scalar-relativistic r²SCAN run on isolated system of one neutral chlorine atom and one neutral zirconium atom, positive sign corresponds to δ+ on Zr, lowest electronic state obtained finished: dipole moment (0.6 Å apart) = -1.14 D, dipole moment (0.7 Å apart) = 1.84 D, dipole moment (0.8 Å apart) = 1.66 D, dipole moment (0.9 Å apart) = 0.04 D, dipole moment (1 Å apart) = 1.34 D, dipole moment (1.1 Å apart) = 0.71 D
r2SCAN run on monoclinic ZrO2 [P21/c], Mo on Zr's site, net spin 1 μB at charge +1 and 2 μB at charge 0 (remark: from an extrapolated curve; such barriers missed their lab check, and real ones can be far lower) finished: classical capture barrier from the configuration-coordinate curves (electron capture at charge +1) = 0.35 eV
LDA on r²SCAN+rVV10 geometries run on slab model of the tetragonal Hf0.5Zr0.5O2 (101) surface (P42/nmc, free-standing, 6 cation layers), indexed on a 3.6 × 3.6 × 5.2 Å cell, Hf and Zr in alternate planes, bare, doped with 2 La for Hf and 1 O vacancy per 45 Å² cell, dopants in the middle layers (remark: not checked against measurements; includes the doped film's leaving its phase) finished: solution energy (taking up hexagonal La2O3 and giving off monoclinic HfO2) = -0.372 eV per La, magnitude of the change on doping in the vacuum-level step = 0.44 eV
rev-vdW-DF2 run on *CH2C(O)CHC(CH2)O → *CH2C(O)CHC(CH)O + *H over Mo(321) (remark: not checked against measurements) finished: reaction energy (each species adsorbed separately) = -0.73 eV
r²SCAN+rVV10 run on wurtzite GaN with Y on 8.33% of the cation sites, (0001) film at +3% biaxial strain, one quasi-random Ga44Y4N48 cell (remark: this method missed its lab check) finished: optical permittivity perpendicular to c = 5.85, optical permittivity along c = 5.80
HSE06+rVV10 on r²SCAN+rVV10 geometries run on single Fe atom on freestanding 1H-MoS2 monolayer with two adjacent S column vacancies (four S atoms missing) (remark: the same calculation in r2SCAN+rVV10 missed its lab check) finished: binding energy (at its deepest site, against the free atom, positive if bound) = 3.84 eV, energy relative to the free atom (at the transition state for passing through) = -1.77 eV, energy relative to an adatom on the pristine sheet (at its deepest site) = -2.81 eV, energy relative to an adatom on the pristine sheet (at the transition state for passing through) = -0.74 eV
r²SCAN on r²SCAN+rVV10 geometries run on a-Si3N4 with 4.3 NH2 sites and 4.3 NH sites per nm² of surface, C atom (bonded to H, O and 2 C) of intact adsorbed AlMe2(OiPr), adsorption density 0.86 nm⁻² (remark: one small patch, and a learned potential made the glass; the surface is metastable, as it has a lower form) finished: Bader charge of C (ground state) = 0.60 e, Bader charge of C (with the core hole, counting its charge) = -0.54 e, adsorbate's gain of Bader electrons with the core hole (which overstates the charge transfer) = 0.09
r²SCAN+rVV10 run on Si(100)-(2×1) surface with every surface dimer terminated by one Cl per atom, etch step (*Si)GeCl3 + *Si-Cl → *Si-*Si + GeCl4(g), where the two that stay were already bonded before the step (GeCl4 leaving, with a neighbour's Cl; once the site has reacted with 2 Cl2; Ge in place of the reacting Si atom), simulation cell with a 1.18 nm² cross-section parallel to the surface (remark: this method missed its lab check on desorption; includes the strain of a crowded layer) finished: reaction energy (to the separated products) = 0.05 eV
PBEsol run on Co at the coincidence interface of Ru(0001) with N-terminated WC-type TaN(0001), one solute atom per 1.01 nm², matched at 16:13 surface cells, rotated by 13.9°, TaN strained by 2.2% and 2.2% (remark: not checked against measurements; an idealized interface, with no sites tried inside the TaN) finished: segregation energy from a substitutional site in bulk Ru (negative if bound) (most stable site) = -0.28 eV
ωB97X-D3(BJ) run on insertion RhCl3(g) + SiCl2(g) → Rh(SiCl3)Cl2(g) (remark: a ground state's spin is unsure) finished: reaction entropy at 298 K and 1 bar = -174.5 J/(mol K), zero-point contribution to the reaction enthalpy = 7.1 kJ/mol
r²SCAN+rVV10 run on NO/W(110), clean surface, coverage 0.88 × 10¹⁴ cm⁻², molecular state (remark: this method missed its lab check; at best metastable, as a reacted form is lower in r2SCAN+rVV10) finished: adsorption energy (negative if bound) = -3.92 eV
r2SCAN run on α-Al2O3 [R-3c], Se on O's site, net spin 1 μB at charge +5 and 0 μB at charge +4 (remark: it has rearranged away from the named sites; an unsure charge correction; such barriers missed their lab check, and real ones can be far lower) finished: classical capture barrier from the configuration-coordinate curves (hole capture at charge +4) = 0.16 eV, Marcus capture barrier (hole capture at charge +4) = 0.15 eV
HSE06 on r²SCAN geometries run on amorphous In-Ga-Zn oxide (In:Ga:Zn = 1:1:2), O atom (bonded to 2 In and 1 Zn; 3.61 Å from the defect) at interstitial H (charge -1; as a hydroxyl; nearest metals Zn at 2.3 Å, Zn at 2.4 Å, In at 2.5 Å, Ga at 2.6 Å and Ga at 2.8 Å) (remark: such values missed their lab check; a learned potential made the glass; it may ionize in a larger cell; metals trap two of the electrons, and in HSE06 such forms are almost never as stable as charge +1) finished: quadrupole coupling C_Q of ¹⁷O = 5.16 MHz
DD-r²SCAN run on monoclinic InGaZnO4 [P2/m], nearest-neighbor Sn_Ga–V_O pair, ordered cation arrangement, O site bonded to 2 Ga and 2 Zn at 1.99 Å on average, net magnetization 1 μB (q = +2), 0 μB (q = +1) (remark: one charge is never the lowest (negative U); the pair isn't bound at some charges; such values missed their lab check) finished: emission width at 0 K (electron capture at charge +2) = 0.44 eV, emission width at 0 K (hole capture at charge +1) = 0.43 eV
r2SCAN run on amorphous multicomponent oxide with In, Ga and Zn cations in a mole ratio of 5:1:3, In atom (bonded to 6 O; 3.91 Å from the defect) at an O vacancy holding two H (charge 0; as two H on metals; the missing O was bonded to 2 In and 1 Zn; nearest metals In at 2.1 Å, In at 2.1 Å, Zn at 2.2 Å, In at 3.2 Å and Zn at 3.2 Å) (remark: not checked against measurements; a learned potential made the glass; with the core hole its sign may differ) finished: initial-state In 1s binding-energy shift (relative to its element's mean in the defect-free film) = -0.07 eV, initial-state In 1s binding-energy shift (relative to the same atom without the defect) = 0.01 eV
rev-vdW-DF2//r²SCAN+rVV10 run on NH2 adsorbed on bare hexagonal La2O3(0001), coverage 0.83 per nm², intact (remark: not checked against measurements) finished: adsorption energy (negative if bound) = -0.73 eV